r2SCAN+rVV10 on rescaled r2SCAN geometries run on V2AlC in P63/mmc, interstitial O, under 1 bar each of H2O and H2, if no compound forms (remark: not checked against measurements; beyond the dilute limit, so only a formal value) finished: log10 of the equilibrium concentration of dissolved O in atoms per host atom at 100 °C = 12.6, log10 of the equilibrium concentration of dissolved O in atoms per host atom at 400 °C = 5.7, log10 of the equilibrium concentration of dissolved O in atoms per host atom at 800 °C = 2.7